Computed values

crystal; symmetry; case; theory; bromine–gallium distance for the 3 closest gallium neighbors [Å]; longitudinal force constant Φ_L(Br–Ga) for the 3 Ga atoms nearest to Br [eV/Å²]; Br–Ga distance (4th nearest Ga atom) [Å]; k_stretch(Br–Ga) for the 4th nearest Ga [eV/Å²]
wurtzite GaN; P6_3mc; Br-on-N substitution (Br_{N}), defect charge of +2; PBEsol; 2.40; 5.8; 2.45; 4.4